First-principles data

When CrMnNi4 (space group Amm2, orthorhombic) is calculated with MEAM (force field), the elastic Debye temperature is 427.8 K.
We ran SevenNet-l3i5 (machine-learned potential) on InGa2BP4 (space group Amm2, orthorhombic) and found that its elastic Debye temperature is 315.1 K.